CsPO$_3$ (caesium metaphosphate) in P2$_1$/c, monoclinic
functional: r2SCAN
electron effective mass along a direction 2° from [10−1]: 0.45 mₑ
electron effective mass along b: 0.46 mₑ
m$_e$* (23° from a*): 0.47 mₑ